According to AM05, CuPtBa2 (Amm2) has a volume of 29.5 Å³/atom.
According to BLYP, SnGe (P3m1) has an electronic DOS in a window of about ±0.2 eV centered on the Fermi energy of 0.184 states/eV per atom.